DFT results

crystal	symmetry	theory	electron effective mass [electron masses]
C11H16Cl2HgN4	P-1	r²SCAN+rVV10	4.10
Co1 S4 Ta1	Pmn2_1	r²SCAN+rVV10	1.10
La1 Na3 Np2 Te6	C2/m	r²SCAN+rVV10	0.46
Mg4 N5 Re1	I4	r²SCAN	3.30